DFT results

At the r2SCAN+rVV10 level, the band of the O-H stretch of weakly hydrogen-bonded OH bonded to Hf and Si (one mode per cell) at the reacting site before the step (O)2HfCl2* + H2O → (O)2HfCl(OH)* + HCl (earlier: HfCl4 binds at O-H and loses Cl as HCl, then the grafted group loses Cl as HCl to another O-H) on amorphous SiO2 surface model (OH coverage = 4.1 nm⁻²) (in-plane cell area of 1.5 nm²) (remark: such values missed their lab check in r2SCAN+rVV10; one small patch, and a learned potential made the glass; rough for a hydrogen-bonded group) shows an anharmonic wavenumber (Morse estimate) of 3447 cm-1.